Q: What does DD-r²SCAN give for Ga on Si's site next to interstitial H in alpha-quartz SiO2 in P3221 (net spin 1 μB at charge -1 and 0 μB at charge -2, in a metastable form at charge -1) (remark: one charge is never the lowest (negative U); the pair isn't bound at some charges; such values missed their lab check)?
A: The vertical emission energy for radiative electron capture at charge state -1 is 0.32 eV, the optical ionization energy (vertical) for electron detrapping from charge -2 is 5.69 eV, the photon energy of vertical emission on hole capture at charge -2, if radiative is 4.89 eV and the vertical optical transition energy for hole ionization at q = -1 is 10.26 eV.

Task: estimate the HSE result for a silicon monovacancy near the interface of HfO₂ with the (001) face of silicon (3.1 Å into the Si from interface 1, the upper (001) face of Si against HfO2, at a site bonded to 4 Si) (remark: one site in one model; includes a wider rearrangement of the stack; the carrier is trapped on other atoms nearby; not converged with the cell's size; this method missed its lab check; includes rebonding).
Answer: ε_vert(+1→+2) − E_V(Si) -0.02 eV, ionic relaxation energy in charge state +2 after a vertical transition from charge state +1 0.73 eV and ΔQ = (Σ m_i ΔR_i²)^½ between charge states +2 and +1 4.9 amu^½ Å

Task: estimate the r²SCAN on r²SCAN+rVV10 geometries result for a Br atom (bonded to Hf, and to 2 Mo of the surface; one of 2 alike) of intact adsorbed HfBr4 on Mo(110) with half a monolayer of O adsorbed at three-fold hollows in a (2×1) pattern (coverage 0.89 per nm²) (remark: partly dissociated, with a bond stretched by over 18%).
Answer: Br Bader charge (ground state) -0.53 e, Bader charge of Br with the core hole (hole charge included) 0.01 e, increase in the adsorbate's Bader electron population with the core hole (an overestimate of the charge transfer) 0.55 and range of initial-state Br 3d5/2 core-level shifts among like atoms (max − min) 0.25 eV

Task: estimate the LAK on r²SCAN geometries result for an In atom (neighbours O at 2.09, 2.16, 2.18, 2.22, 2.24 and 2.35 Å; nearest metal Zn at 3.05 Å; 4.38 Å from the defect) at an O vacancy (charge +1; the missing O was bonded to 3 In; nearest metals In at 2.0 Å, In at 2.3 Å, In at 2.4 Å, Ga at 3.3 Å and Ga at 3.7 Å) in amorphous InGaZnO4 of low density (4.75 g/cm³) (remark: not checked against measurements; a learned potential made the glass; the isotropic part lacks core polarization; this form is never the stable one in HSE06).
Answer: isotropic ¹¹⁵In HFCC 25.2 MHz, smallest-magnitude principal value of the ¹¹⁵In hyperfine tensor 24.4 MHz, principal hyperfine parameter A_ii of ¹¹⁵In (second largest in magnitude) 25.2 MHz and ¹¹⁵In hyperfine interaction along the principal axis of strongest coupling 26.0 MHz

Task: estimate the r²SCAN+rVV10 result for a Cl atom (in Cl3Hf; bonded to Hf, and to Zr of the surface) of the adsorbed product of the step O-H* + HfCl4 → O-HfCl3* + HCl on hydroxylated m-ZrO₂(-111) at a bridging OH coverage of 4.5 nm⁻² (coverage 0.75 per nm²) (remark: the product may have lower forms).
Answer: Cl–Hf bond length 2.63 Å, r(Cl_ads–Zr_surf) 2.77 Å and vertical position with respect to the top non-H surface atom prior to adsorption 1.2 Å

Task: estimate the ωB97M-V/C-PCM//B3LYP-D4 result for the aqueous cleavage of the Si-Si bond of SiH2(OH)-SiH2CH3 (a cluster model of carbon-doped silicon) by HF (3 further explicit waters, etchant at 1 mol/L, associative path) (remark: this method missed its lab check; in ωB97M-V/SMD it lies below a neighboring minimum, so is no barrier from that side).
Answer: G(TS1) − ΣG(isolated reactants) at 25 °C (Si–F bond formation and 2 H transfers) 66.4 kJ mol⁻¹

Task: estimate the B3LYP-D4/C-PCM result for the third transition state in the aqueous cleavage of the V-O bond of VO(OH)2-OVO(OH)2 (a cluster model of V2O5) by F⁻ (3 further explicit waters, etchant at 1 mol/L, a path on which the metal first binds the new group; at this point: V-O breaks).
Answer: vanadium–oxygen separation along the bond to the leaving group 2.950 Å and magnitude of the unstable-mode frequency 53 cm-1

Q: What does r²SCAN-D4//PBE0-D3(BJ) give for the gas-phase reaction InHMe2 → InHMe + Me (remark: not checked against measurements)?
A: The bond dissociation energy at 298 K (as an enthalpy) is 241.5 kJ mol⁻¹.